First-principles data

compound  theory  remark  formation energy w.r.t. CH4(g) + H2O(g) + SiH4(g) + H2(g) [eV]
SiOC(CH3)(CHC(CH3)(O)) adsorbed on Ir(100)  r2SCAN+rVV10//rev-vdW-DF2  the same calculation in rev-vdW-DF2 missed its lab check  1.53